Within PET-MAD-S 1.6 (machine-learned potential), La4H11F (space group Cm, No. 8) is found to have a transverse elastic wave velocity in the polycrystal of 2.922 km s⁻¹ and a Debye temperature from elastic wave velocities of 415.5 K.
Within DFT (PBEsol), TiNbPdZn(110) (space group P4mm, No. 99) (7.9 Å slab) is found to have a theoretical electronic band gap of 0.0 eV.
A sheet of alpha-MgCl2 (space group R-3m) (2 layers) was studied in PBEsol+D3, where its theoretical direct band gap equals 5.918 eV. Measurements on bulk MgCl2 (R-3m) find a band gap of 9.2 eV.
A neutral As-on-Cu antisite (AsCu) in CaCuAs (space group I41md, No. 109) (relative to the pure elements, supercell of 30 atoms) was studied in DFT (PBEsol), where its formation energy E_f equals 0.4 eV.
A neutral missing Zr atom (VZr) (site 2 of 2) in Zr2Ti2CrN5 (space group R3m, No. 160) (relative to the pure elements, supercell of 40 atoms) was studied in PET-OMat-S (machine-learned potential), where its formation energy E_f equals 2.7 eV.
The (11-20) surface of NbPtGe (space group P-6m2) (10.8 Å film) was studied in DFT (PBEsol), where its specific surface energy equals 1.8 J/m².
AgCu2GaS4(010) (space group Pmn21, No. 31) (12.7 Å slab) was studied in SevenNet-0 (machine-learned potential), where its specific surface energy equals 0.4 J/m².
Within HSE06 hybrid DFT, Sc5SeS5(100) (space group C2/m, No. 12) (10.9 Å slab) is found to have a density of electronic states g(E) within roughly 0.2 eV on either side of the Fermi level of 0.181 states/eV per atom.
Within r2SCAN meta-GGA, a neutral As-on-S antisite (AsS) (next to 1 S) in a sheet of AsS2 (30 atoms per supercell) (remark: doubtful) is found to have a work function Φ of 5.5 eV.
Within HSE06 hybrid DFT, substitutional Cr on the Pt site (Cr_Pt) in Cu3Au-type VPt3 (site fraction 1/24) is found to have a substitution energy of 0.3 eV.
MgZrPd2 (space group Fm-3m) was studied in DFT (PBEsol), where its theoretical electronic band gap equals 0.0 eV.
Ga4AlSb5 (space group I-4m2, No. 119) was studied in PET-OMAD-S (machine-learned potential), where its Voigt–Reuss–Hill shear modulus equals 26.88 GPa, its E_VRH equals 68.01 GPa, its second-order elastic constant C11 equals 89.55 GPa, its second-order elastic constant C12 equals 18.92 GPa, its second-order elastic constant C13 equals 36.49 GPa and its second-order elastic constant C33 equals 71.92 GPa.